Calculated properties

BaSr2Ti3O9 in P-3m1 | LDA | enthalpy of mixing ΔH_mix from the Pm-3m end members BaTiO3 and SrTiO3 4.947 meV/atom
trigonal Ba2SrTi3O9 in P-3m1 | PBE (remark: doubtful: the cell and its end members may not have kept one structure) | enthalpy of mixing ΔH_mix from the Pm-3m end members BaTiO3 and SrTiO3 3.787 meV/atom